At the DFT-r2SCAN level, VMoB3 (C2/m) (2 + 2 superlattice) shows a volume per atom of 8.8 Å³ per atom. According to PET-OMat-S (machine-learned potential), Mo3W3Si2 (R-3) (2 + 2 superlattice) has a volume per atom of 15.0 Å³ per atom. At the LAK level, ordered Sc0.5In0.25Al0.25N (No. 6) shows a volume per atom of 13.9 Å³ per atom. At the DFT-r2SCAN level, VCrW6 (No. 59) (2 + 2 superlattice) shows a volume per atom of 15.1 Å³ per atom. According to DFT-HSE06, ordered Mo0.5W0.5Al5 (No. 149) (1 + 1 superlattice) has a volume per atom of 15.2 Å³ per atom. At the DFT-PBEsol level, ordered Zr0.5Ti0.5NiPd (No. 65) (1 + 1 superlattice) shows a volume per atom of 14.6 Å³ per atom. At the DFT-HSE06 level, CaMgGeSiN4 (No. 1) (2 + 2 superlattice) shows a volume per atom of 11.9 Å³ per atom. According to PET-OMat-S (machine-learned potential), YCu2Ni2In (No. 115) (2 + 2 superlattice) has a volume per atom of 15.1 Å³ per atom.